First-principles data

[r2SCAN with HSE06 band edges] ferroelectric orthorhombic O2Zr, Er_Zr, atoms exchanged with reservoirs of the pure elements (remark: the guest's 4f shell is frozen; not checked against measurements): formation energy for EF in the middle of the band gap = 0.67 eV, stable charge state q at midgap EF = -1 e
[DFT (PBEsol)] O6RbTe2 (space group Fd-3m), structure optimized with r2SCAN: average Fermi velocity = 5.68 ×10⁵ m/s
[rev-vdW-DF2] adsorbed MoO2Cl2 on Mo(321) with preadsorbed O at 10.8 atoms/nm², surface cell area 1.11 nm² (remark: this method missed its lab check on clean surfaces; the layer rearranges into a higher form than its reference, and a lower one may exist; an adsorbed state may be short-lived): adsorption energy E_ads (negative = bound) = -2.63 eV
[r2SCAN+SOC] ε-Cu3Sn (space group Pmmn), with lattice parameters ordered a < b (remark: not checked against measurements): ballistic-limit conductance per cross-sectional area, current crossing the (111) plane = 0.773 ×10¹⁵ S/m², average Sharvin conductance per unit area over all plane orientations = 0.766 ×10¹⁵ S/m²
[ωB97M-V/C-PCM//B3LYP-D4] Si–N bond cleavage in Si(NH2)3-NHBH2 (a cluster model of SiBN) by HF in aqueous solution, with 3 extra explicit water molecules and 1 M etchant, via an associative route (remark: this method missed its lab check): Gibbs free energy of the reactant complex relative to the separated reactants at 25 °C = 14.5 kJ/mol, activation free energy from the separated reactants to the first transition state (Si–F bond formation) at 25 °C = 17.1 kJ/mol, G_rel of the 1st intermediate (adduct, T = 25 °C, referenced to separated reactants) = -35.2 kJ/mol, G(TS2) − G(separated reactants) at 25 °C (TS2: Si–O formation + 2 H transfers) = 38.0 kJ/mol, ΔG of the second intermediate vs. separated reactants (adduct, 25 °C) = -48.1 kJ/mol, Gibbs free energy of the third transition state (Si–N cleavage with 2 H transfers) relative to the separated reactants at 25 °C = 44.4 kJ/mol
[HSE06 hybrid DFT] InGaZnO4 (space group P2/m), Zn on Ga's site next to Zn on Ga's site, Ga and Zn ordered in rows, charge +1, spin 3/2, about Cs symmetry, nucleus: O with 2 Ga at 1.91 to 2.15 Å and 2 Zn at 1.98 to 2.01 Å, 4.32 Å from the atom with the most spin, mean of 2 alike (remark: the sign means little, as η is near 1): ¹⁷O quadrupole coupling constant = -2.56 MHz, η = 0.96
[r2SCAN+rVV10] regular Si-O bond near the interface of SiO2 on the polar faces of Al0.25Ga0.75N, 1.6 Å into the amorphous SiO2 from interface 1, the metal face, (0001), of Al0.25Ga0.75N against SiO2, total charge 0, reaction: Si-O + H2 → Si-H + H-O (remark: one path at one site in one model; may include a change elsewhere in the stack; not checked against measurements): ΔEIS vs. neutral site + H2(g) = -0.08 eV, energy of the transition state with respect to the neutral site plus free H2 = 1.16 eV, final-state energy on the reaction path, measured from the unreacted neutral site and isolated H2 = -0.36 eV
[r2SCAN+rVV10] Re(0001) with 1.0×10¹⁴ F/cm² on its terrace, etch step *ReO3 + *F → ReO3F(g) (the Re is an adatom, and takes F from the terrace), 1.05 nm² surface cell (remark: not checked against measurements): activation energy barrier = 0.99 eV, overall activation barrier including product desorption (maximum energy increase from any state to a subsequent one) = 3.41 eV
[RPBE//rev-vdW-DF2] reaction 1.321 NbSi2(s) + NbCl5(g) → 0.4643 Nb5Si3(s) + 5/4 SiCl4(g) (remark: this method missed its lab check, putting depositions too far uphill): ΔE_elec of reaction = -0.56 eV, reaction Gibbs energy at 200 °C with all gaseous species at partial pressures of 1 bar = -0.62 eV, reaction Gibbs energy at 300 °C with all gaseous species at partial pressures of 1 bar = -0.63 eV, reaction Gibbs energy at 400 °C with all gaseous species at partial pressures of 1 bar = -0.64 eV
[RPBE ΔSCF on r2SCAN+rVV10 geometries] W(110) (clean surface), C atom (bonded to H, N and C, and to W of the surface; one of 2 alike) of intact adsorbed 1,3-dimethylimidazol-2-ylidene, coverage 0.88 × 10¹⁴ cm⁻² (remark: not checked against measurements): core-level C 1s binding-energy shift (relative to C bonded to H, C and N in gaseous IMe, after adding the adsorbate-free surface's work function) = -0.86 eV
[rev-vdW-DF2] the reaction Si2H6* → 2 SiH3* on Si-terminated C54-TiSi2(111) precovered with 8.8 Br per nm², 1.36 nm² cell (remark: not checked against measurements; the surface itself rearranges; an adsorbed state may be short-lived; the layer has a lower arrangement that the search missed; may include a further rebuilding of the surface; the layer is metastable): ΔrE for separately adsorbed species = 0.86 eV
[r2SCAN ΔSCF] amorphous In-Zn oxide (In:Zn = 1:5), O atom (of a hydroxyl; neighbours Zn at 2.00 Å (which has 3 O), Zn at 2.03 Å (4 O), Zn at 2.08 Å (5 O); H at 1.008 Å; 1.01 Å from the defect) at interstitial H (charge -1; as a hydroxyl; nearest metals Zn at 2.3 Å, Zn at 2.3 Å, Zn at 2.6 Å, Zn at 2.7 Å and Zn at 2.9 Å) (remark: a learned potential made the glass; it may ionize in a larger cell; metals trap two of the electrons, and in HSE06 such forms are almost never as stable as charge +1; without the cell's charged background, about 0.2 eV higher per unit of positive charge): O 1s BE shift vs. mean O BE of the defect-free film = 0.65 eV
[r2SCAN+rVV10] initially bare Cu(100), after adsorbing 3.9 Br per nm², removal of one surface atom as Cu(g), 1.01 nm² cell (remark: not checked against measurements; an upper bound): lowest removal energy found among the sites, with any ligands supplied by the surface = 4.58 eV
[r2SCAN-D4//ωB97X-D3(BJ)] ionizing electron–MoH(CO)5 collision in the gas phase that yields the MoH(CO)4 cation, a neutral CO fragment and 2 free electrons (remark: not checked against measurements): 0 K thermochemical limit for the reaction = 9.04 eV
[r2SCAN+rVV10] a shorted capacitor of polar (Pca21) ZrO2 (001) between Ti-ended TiN(111) electrodes, 8 cation planes thick, rock-salt TiN strained to fit the film, abrupt single-domain model, polarization counted from cubic fluorite (remark: not checked against measurements; a band edge is near the Fermi level in r2SCAN+rVV10, so carriers may spill into the film): internal electric field along the film normal (positive along the polarization) = -3.5 MV/cm
[HSE06 hybrid DFT] Si on Mo's site in free-standing monolayer MoSi2N4 (remark: such sites, shapes and spins missed their lab check): net magnetic moment from spin at q = -1 = 1 μ_B, net magnetic moment from spin at q = -2 = 0.0 μ_B
[PBE0-D3(BJ)] gas-phase reaction La(NEtMe)3 + NH3 → La(NH2)(NEtMe)2 + HNEtMe: transition-state imaginary wavenumber (magnitude) = 1266 cm⁻¹, d(N-H) of the breaking bond in the transition state = 1.296 Å, d(La-N) of the breaking bond in the transition state = 2.515 Å, r‡(N···H), forming = 1.337 Å, r‡(La···N), forming = 2.546 Å
[r2SCAN meta-GGA] substitutional nitrogen impurity (N_O) in amorphous In-Ga-Zn-O of composition In:Ga:Zn = 2:1:1, O site originally coordinated by Zn (1.94 Å) and three In (2.12, 2.14 and 2.19 Å) (remark: a learned potential made the glass; not checked against measurements, and a related check on crystals missed; the RPA puts such levels lower in energy; one site in one model): Ec − ε(+1/-1) = 0.72 eV
[HSE06 (relaxed in HSE06)] an O vacancy holding two H in amorphous In-Ga-Zn oxide (In:Ga:Zn = 2:1:3) (remark: a learned potential made the glass; not checked against measurements; the RPA puts such levels lower in energy): site-to-site standard deviation of the +2/0 thermodynamic transition level = 0.17 eV, site-to-site variation (standard deviation) of the +2/0 level, after any energetically favourable hop at each charge = 0.19 eV
[HSE06 hybrid DFT] zinc blende GeSi, Nb_Si, ordered model, q = -1, spin moment 2 μB (remark: from a small supercell, whose images affect the defect strongly): diagonal element of the isotropic on-site force-constant matrix of Nb = 14.1 eV/Å²
[PBE0-D3(BJ)] gas-phase reaction Si(NMe2)3(OEt) → Si(NMe2)3 + OEt (remark: not checked against measurements): bond dissociation energy at 298 K (as an enthalpy) = 474.4 kJ/mol, entropy change of the reaction at 298 K and 1 bar = 217 J/(mol K)
[DFT (PBEsol)] WSi2 (tungsten silicide) (space group I4/mmm), C11b-type, [101] tensile loading, transverse and shear stresses relaxed (remark: past the first instability in r2SCAN): Cauchy stress at 12.5% tensile strain = 36.4 GPa, Cauchy stress at 15% tensile strain = 37.4 GPa, Cauchy stress at 17.5% tensile strain = 36.5 GPa
[rev-vdW-DF2] reaction Al(Me-amd)Cl2* → Al(Me-amd)Cl* + Cl* on Al-terminated RuAl(100), Me-amd: N,N'-dimethylacetamidinate (remark: this method missed its lab check): ETS − EIS, with the adsorbed reactant as initial state = 0.47 eV, saddle-point energy with respect to the gaseous reactant = -1.90 eV
[HSE06+rVV10 on r2SCAN+rVV10 geometries] single V adatom on a free-standing pristine 1H-WSe2 monolayer, adatom at its adsorption site, supercell with 81 sheet atoms: E_HOMO − E_vac (atom side) = -4.03 eV, bottom empty electronic level, measured from the vacuum level on the side where the atom sits = -3.25 eV